Simulation summary

Compound, Space group, System, Method, Result
HfZrO4, Cmmm, "As on O's site, on the 4g site with 1 Hf + 2 Zr neighbours at a mean 2.10 Å", HSE, "d_min(As–O), q = +7 1.70 Å; distance of the As atom from the lattice site, charge +7 1.90 Å"
hafnon (HfSiO₄), -, Asᵢ center, DD-RSH-CAM, "d_min(As–O), q = +5 1.63 Å; d_min(As–O), q = +3 1.71 Å; d_min(As–O), q = +1 1.93 Å; d_min(As–O), q = -1 1.98 Å; d_min(As–Si), q = -3 2.20 Å; d_min(As–Si), q = -5 2.16 Å"